With HSE06 on r²SCAN geometries, we obtain for an In atom (bonded to 7 O; to 6 O without the defect; 2.64 Å from the defect) at interstitial H (charge -1; as a hydroxyl; nearest metals Zn at 2.5 Å, In at 2.6 Å, Zn at 2.9 Å, In at 2.9 Å and Zn at 3.4 Å) in a-In–Ga–Zn–O with cation ratio In:Ga:Zn = 1:1:4 (remark: such values missed their lab check, which had only other elements; a learned potential made the glass; metals trap two of the electrons, and in HSE06 such forms are almost never as stable as charge +1; includes a lasting rearrangement of the glass) an indium-115 quadrupolar coupling C_Q of 140 MHz.